Simulation summary

GGA-PBE gives the monoclinic aluminum niobate (100) surface (11.6 Å thick film) an electron affinity of 4.53 eV.

GGA-PBE predicts that the R8 silicon (11-20) surface (space group R-3) (hydrogen-terminated film, 11.8 Å thick) has an electron affinity of 3.92 eV.

optB86b-vdW predicts that an Al_Si center in rhombohedral SnSiGe2 (space group R3m) (1 in every 7 substituted) (remark: doubtful: it includes the strain energy of another functional's geometry) has a substitution energy of -0.34 eV.

PBE+D3(BJ) predicts that an isolated sheet of rhombohedral ZrSSe (space group R3m) (2 ML) has a mean distance to the nearest neighbour of 2.614 Å, a height between the outermost atoms of 9.442 Å and a mean spacing of the layers of 6.181 Å.